Computed values

BaNb7O9 (space group P4/mmm, no. 123), (001) face, slab: large by learned potential, on a structure that it relaxed and DFT didn't -> adsorption energy of F by a learned potential, on a structure that it relaxed and DFT didn't -1.486 eV
Ti5Te4 (space group I4/m, no. 87), (110) face, slab: large by learned potential, on a structure that it relaxed and DFT didn't -> adsorption energy of F by a learned potential, on a structure that it relaxed and DFT didn't -1.428 eV